First-principles data

compound; system; method; remark; mean energy of the second-lowest Ti d level in the conduction band above the valence band edge [eV]; lower edge of the second-lowest Ti d resonance in the conduction band relative to the valence band maximum [eV]; upper edge of the second-lowest titanium d level in the conduction band above the valence-band maximum [eV]; occupancy of the second-lowest-energy Ti d-like state in the CB [%]; percentage of the second-lowest Ti d level in the conduction band residing on the Ti atom [%]
Ti-doped rutile GeO2 (P42/mnm) with 6.25% of the Ge sites substituted (2.2×10²¹ cm⁻³); periodically repeated neutral dopants, lattice constants fixed at the undoped r2SCAN values, no SOC; HSE06 on r²SCAN geometries; not checked against measurements; 4.72; 4.60; 4.83; 0.0; 84
rutile-phase GeO2 (space group P42/mnm) with 2.08% of the Ge atoms replaced by Ti (7.5×10²⁰ cm⁻³); periodically repeated neutral dopants, lattice constants fixed at the undoped r2SCAN values, no SOC; LAK on r²SCAN geometries; not checked against measurements; 5.86; 5.54; 6.20; 0.0; 38